Calculated properties

With DFT-PBEsol, we obtain for CoB in Pnma (+0.8% biaxial strain in the (001) plane) a lowest zone-center optical phonon frequency (negative if imaginary) of 198.6 cm⁻¹.